- HfZrO4 (space group Pc), Al on Zr's site next to N on O's site, polar orthorhombic phase, Hf and Zr in alternate (001) planes, charge +1, spin 1/2, on the O site with 1 Hf and 2 Zr at a mean 2.11 Å, about C1 symmetry, nucleus: Zr with 7 O at 2.09 to 2.31 Å, 3.13 Å from the atom with the most spin: PBEsol on HSE06 geometries (remark: the isotropic part lacks core polarization) Zr-91 spin-dipolar hyperfine constant A$_{dip}$ (A∥ = A$_{iso}$ + 2A_dip) -3.02 MHz
- baddeleyite (ZrO$_{2}$), O vacancy neighboring a La dopant on a Zr site ($\mathrm{V_{O}}$–$\mathrm{La_{Zr}}$), charge -2, spin 1/2, on the O site with 3 Zr at a mean 2.09 Å, about C1 symmetry, nucleus: Zr with 6 O at 2.05 to 2.35 Å, 3.31 Å from the atom with the most spin: hybrid DFT (HSE06) (remark: hardly checked against measurements for such a metal; the orbital term is left out, and may be large; the isotropic part lacks core polarization) Zr-91 spin-dipolar hyperfine constant A$_{dip}$ (A∥ = A$_{iso}$ + 2A_dip) 3.11 MHz